We ran RPBE on W self-diffusion along the coincidence interface of W(110) with Al-terminated α-Al2O3(0001) (matched at 11:4 surface cells, rotated by 7.1°, Al2O3 strained by 3% and -3.4%) (remark: the same calculation in r2SCAN missed its lab check; an idealized interface; the cell's two interfaces act on each other across the thin layer) and found that its formation energy of the W vacancy is 1.09 eV.